DFT results

Within PET-OMat-S (machine-learned potential), PdNi2AuIn6 (Pm) is found to have a cell volume per atom of 20.1 Å^3/atom. STe5Zr2 (Pm) was studied in r²SCAN+D3(BJ), where its cell volume per atom equals 28.3 Å^3/atom.